rev-vdW-DF2 predicts that an ordered monolayer of the sulfonic acid C4H10O3S (R-SO3H → RSO3* + H*, R = butyl, H* on a surface anion) on unfunctionalized GaN(10-10) (4.06 molecules/nm², 2 per cell) (remark: this kind of calculation missed its lab check) has a film thickness from the topmost atom of the uncoated substrate to the topmost atom of the monolayer, ignoring hydrogen of 7.2 Å.
rev-vdW-DF2 gives an ordered monolayer of the alcohol C8H18O (R-OH → RO* + ½ H2, R = octyl) on unfunctionalized NiAl(110) (4.33 molecules/nm², 1 per cell) (remark: this kind of calculation missed its lab check) a film thickness from the topmost atom of the uncoated substrate to the topmost atom of the monolayer, ignoring hydrogen of 9.2 Å.
rev-vdW-DF2 predicts that an ordered monolayer of the thiol C12H23F3S (R-SH → RS* + ½ H2, R = 12,12,12-trifluorododecyl) on bare Ni(111) (3.21 molecules per nm², 1 per cell) (remark: this kind of calculation missed its lab check) has a film thickness from the topmost atom of the uncoated substrate to the topmost atom of the monolayer, ignoring hydrogen of 11.7 Å.
rev-vdW-DF2 predicts that an ordered monolayer of the phosphonic acid C2H7O3P (R-PO(OH)2 → RPO3H* + H*, R = ethyl, H* on a surface anion) on unfunctionalized AlN(10-10) (3.24 molecules/nm², 1 per cell) (remark: this kind of calculation missed its lab check; protons moved, so the layer isn't quite the equation's product) has a film thickness from the topmost atom of the uncoated substrate to the topmost atom of the monolayer, ignoring hydrogen of 4.1 Å.